First-principles data

Calculations on a fluorite-type nickel disilicide(311) slab (4.9 Å thick) with optPBE-vdW (remark: doubtful: it includes the strain energy of another functional's geometry) yield an E_surf of 1.40 J/m2.

Calculations on Zn_Mg (next to 4 Au, 4 Ir and 6 Mg) in Au2IrMg3 in P4/mmm (substitution level 1/12) with HSE06 yield a mean density of states in a window of roughly ±0.4 eV centred on E_F of 0.226 states/eV per atom.

Calculations on kesterite SnZnAgCuS4 with r2SCAN yield a compression modulus of 70 GPa.

Calculations on neutral V_Ba in NbLaBa2O6 in P2_1/c (calculated in a cell of 40 atoms) with r2SCAN yield a theoretical largest E_g near the Fermi energy of 2.726 eV and a theoretical E_LUMO − E_HOMO of 0.064 eV.

Calculations on an orthorhombic copper germanide(001) slab (13.5 Å thick) with vdW-DF3-opt1 yield a mean density of states in a window of roughly ±0.2 eV centred on E_F of 0.294 states/eV per atom.

With HSE06, we obtain for neutral Ca_i in In12MgCa3 in P4/mmm (relative to the pure elements, supercell of 32 atoms) (remark: doubtful: it includes the strain energy of another functional's geometry) an E_form of 0.60 eV.

With optB86b-vdW, we obtain for a sheet of PtPdSe4 in C2/m (1 layer) an electron affinity χ of 4.98 eV.

Calculations on Pb_In in InTi4N in P2_1/m (substitution level 1/4) with HSE06 yield a mean density of states in a window of roughly ±0.4 eV centred on E_F of 0.570 states/eV per atom.

With rVV10, we obtain for neutral Se_S (next to 3 Ga) in Ga2In2SSe3 in Pm (relative to the pure elements, supercell of 32 atoms) an E_form of 0.24 eV.

With PBEsol, we obtain for neutral V_Hf (8-fold site) in a sheet of Hf3Se2 (20-atom cell, Hf-rich growth conditions) an E_form of 2.05 eV.

With MACE-MPA-0 (machine-learned potential), we obtain for Pd_Ag in AgIrRu6 in P4/mmm (substitution level 1/4) a substitution energy of -1.33 eV.

With r2SCAN, we obtain for AlSc3Ba6O12 in Amm2 a hole effective mass (harmonic mean over directions) of 1.486 mₑ and a ΔE_mix vs. I4/mmm Ba3Al2O6 and I4/mmm Ba3Sc2O6 of -0.029 meV per atom.

Calculations on Sr4SeTe3 in Cmmm with r2SCAN yield a Θ_D (elastic) of 225.9 K.

With rev-vdW-DF2, we obtain for a SnMgSi2O6(001) slab in C2/c (10.3 Å thick) (remark: doubtful: it includes the strain energy of another functional's geometry) an E_surf of 0.81 J/m2.

Calculations on a CdGe2O5(100) slab in P-1 (9.7 Å thick) with HSE06 yield an electron affinity χ of 4.50 eV.

Calculations on a LaCaPTe(11-20) slab in R3m (10.8 Å thick) with LDA yield an E_vac − E_VBM of 4.04 eV.

Calculations on FrNa2P in Pmmn with PET-MAD-S 1.6 (machine-learned potential) yield a heat of formation of -0.38 eV/atom.

Calculations on a CuAuNi2(110) slab in P4mm (3.8 Å thick) with WC yield a mean density of states in a window of roughly ±0.2 eV centred on E_F of 1.315 states/eV per atom, a spin polarization around the Fermi energy of -65.88 % and a largest atomic spin magnetic moment of 0.560 μ_B.

Calculations on neutral V_Sr (next to 6 Pt) in GaPt3Sr4 in Pmm2 (calculated in a cell of 32 atoms) with r2SCAN yield a mean density of states in a window of roughly ±0.4 eV centred on E_F of 0.422 states/eV per atom.

With PBEsol, we obtain for Pd8Nb in I4/mmm a lowest optical-branch frequency at the BZ center (negative for an imaginary mode) of 124.1 1/cm.

Calculations on Zr2HfCu6As6 in P-31m with r2SCAN yield an average volume per atom of 17.1 A^3/atom.

Calculations on Ni6MgAs3P in P-6m2 with MACE-MPA-0 (machine-learned potential) yield a second-order elastic constant C44 of 25.75 GPa, a highest zone-center phonon frequency of the computed cell of 312.1 1/cm, a ΔE_mix vs. P-6m2 MgNi6As4 and P-6m2 MgNi6P4 of -15.58 meV per atom, a VRH Poisson's ratio of 0.392, a polycrystalline longitudinal elastic wave velocity v_l of 4.993 km/s and a shear sound speed (polycrystalline) of 2.108 km/s.

With HISS, we obtain for the (11-20) surface of CaSb in R3m (9.7 Å film) a theoretical direct band gap of 0.549 eV.

With r2SCAN, we obtain for Ga3Cu3TiHf2 in Amm2 a heat of formation of -0.39 eV/atom.

With r2SCAN, we obtain for the (010) surface of TiRuSi in Pnma (5.9 Å film) a workfunction of 4.57 eV.

With vdW-DF2, we obtain for Ti substituting for Ta in GdTaO4 in P2/c (1 in 4) a total magnetic moment per cell of 27 μ_B and a largest atomic spin magnetic moment of 6.739 μ_B.

With BEEF-vdW, we obtain for a Zn5Cu4Rh(110) slab in P4/mmm (6.3 Å thick) (remark: doubtful: the cells may differ in a second way, such as a distortion that only some of them made, so their differences needn't come from the stated change) a workfunction of 4.84 eV.

With r²SCAN+SOC, we obtain for LiLuTe2 in R-3m (remark: doubtful: it includes the strain energy of another functional's geometry) a heat of formation of -1.45 eV/atom.

Calculations on tetragonal scheelite BVO in I4_1/a with mBJ yield a theoretical largest E_g near the Fermi energy of 2.638 eV and a theoretical E_LUMO − E_HOMO of 2.638 eV.

Calculations on LuSc3H4O4Se4 in Cm with BEEF-vdW yield a hole effective mass (harmonic mean over directions) of 0.691 mₑ.

With SOGGA, we obtain for an InAu4Sc2Mg(11-20) slab in R-3m (7.0 Å thick) a workfunction of 4.01 eV.

With r2SCAN, we obtain for neutral Se_Ag in V3Ag2S6Se in P31m (calculated in a cell of 36 atoms) (remark: doubtful: the cells may differ in a second way, such as a distortion that only some of them made, so their differences needn't come from the stated change) a mean density of states in a window of roughly ±0.4 eV centred on E_F of 0.480 states/eV per atom.